Computed values

PBE0-D3(BJ) on r²SCAN+rVV10 geometries run on a-LaAlO3, one Kr atom, at one cell's bottleneck, in a ring of 5 Al and 5 O atoms, centred 1.62 Å from the nearest atom of the undisturbed glass, closest contact Kr to O 2.56 Å (remark: not checked against measurements; a learned potential made the glass; bonds of the glass change; a lower path may be missing; the energy may include a settling of the glass) finished: Ea for diffusion (highest transition state on the easiest route through the glass vs. the most stable site) = 3.61 eV
PBE0-D3(BJ) on r²SCAN+rVV10 geometries run on a-Hf2Si2O5N2, one Ar atom, at one cell's bottleneck, in a ring of 1 Hf, 5 Si, 4 N and 2 O atoms, centred 2.06 Å from the nearest atom of the undisturbed glass, closest contact Ar to O 2.43 Å (remark: not checked against measurements; a learned potential made the glass; the energy may include a settling of the glass) finished: Ea for diffusion (highest transition state on the easiest route through the glass vs. the most stable site) = 2.60 eV
PBE0-D3(BJ) on r²SCAN+rVV10 geometries run on a-Al2SiO5, one Kr atom, at one cell's bottleneck, in a ring of 3 Al, 3 Si and 6 O atoms, centred 2.19 Å from the nearest atom of the undisturbed glass, closest contact Kr to O 2.56 Å (remark: not checked against measurements; a learned potential made the glass; bonds of the glass change; counted from a lower form of the glass) finished: Ea for diffusion (highest transition state on the easiest route through the glass vs. the most stable site) = 2.38 eV